Simulation summary

In₃AsSe₆ (#2) by r²SCAN+rVV10 → density-of-states mass of conduction electrons 0.52 mₑ, Nc at 300 K 9.3e+18 cm⁻³, energy distance from the lowest conduction band to the next 0.01 eV, hole mass 0.71 mₑ, density-of-states mass md* for holes 1.8 mₑ, VB effective density of states at 300 K 6.1e+19 cm⁻³
TaCuK₂Se₄ (#70) by r²SCAN+rVV10 → density-of-states mass of conduction electrons 3.9 mₑ, Nc at 300 K 1.9e+20 cm⁻³, energy distance from the lowest conduction band to the next 0.00 eV, hole mass 1.9 mₑ, density-of-states mass md* for holes 4.2 mₑ, VB effective density of states at 300 K 2.2e+20 cm⁻³
Mn₂Sr₂O₅ (#55) by r²SCAN+U → density-of-states mass of conduction electrons 3.3 mₑ, Nc at 300 K 1.5e+20 cm⁻³, energy separation to the next conduction band of the same spin 0.00 eV, hole mass 2.8 mₑ, density-of-states mass md* for holes 4.2 mₑ, VB effective density of states at 300 K 2.1e+20 cm⁻³
C9H7IN2O (P-1) by r²SCAN+rVV10 → density-of-states mass of conduction electrons 6.9 mₑ, Nc at 300 K 4.6e+20 cm⁻³, energy distance from the lowest conduction band to the next 0.10 eV, hole mass 8.0 mₑ, density-of-states mass md* for holes 7.5 mₑ, VB effective density of states at 300 K 5.2e+20 cm⁻³
K2MoI4O14 (C2/c) by DFT (r2SCAN) → density-of-states mass of conduction electrons 3.7 mₑ, Nc at 300 K 1.8e+20 cm⁻³, energy distance from the lowest conduction band to the next 0.05 eV, hole mass 5.0 mₑ, density-of-states mass md* for holes 6.0 mₑ, VB effective density of states at 300 K 3.7e+20 cm⁻³
CrIn₂KCl₆ (#14) by r²SCAN+U+rVV10 → density-of-states mass of conduction electrons 2.3 mₑ, Nc at 300 K 8.7e+19 cm⁻³, energy separation to the next conduction band of the same spin 0.00 eV, absolute energy difference between the majority- and minority-spin conduction band edges 1.21 eV, hole mass 2.6 mₑ, density-of-states mass md* for holes 3.6 mₑ
Li4TiIrO6 (C2) by DFT (r2SCAN) → density-of-states mass of conduction electrons 5.5 mₑ, Nc at 300 K 3.3e+20 cm⁻³, energy separation to the next conduction band of the same spin 1.84 eV, absolute energy difference between the majority- and minority-spin conduction band edges 1.92 eV, hole mass 3.7 mₑ, density-of-states mass md* for holes 2.9 mₑ
FrK2TaPo4 (I-42m) by r²SCAN+rVV10 → density-of-states mass of conduction electrons 0.90 mₑ, Nc at 300 K 2.1e+19 cm⁻³, energy distance from the lowest conduction band to the next 0.01 eV, hole mass 0.71 mₑ, density-of-states mass md* for holes 0.65 mₑ, VB effective density of states at 300 K 1.3e+19 cm⁻³